DFT results

At the r²SCAN on r²SCAN+rVV10 geometries level, a Si atom (in a molecule with no bond to the surface; bonded to 3 O and C) of intact adsorbed SiPh(OMe)3 on β-Si3N4(0001) with 6.0 NH2 and 6.0 NH per nm² (coverage 0.67 per nm²) shows a net Bader charge of the silicon atom in the ground state of 3.10 e, a Bader charge on Si in the core-hole state, including the charge of the hole of 2.97 e and a screening electrons gained by the adsorbate with the core hole (Bader count, which overstates charge transfer) of 0.06.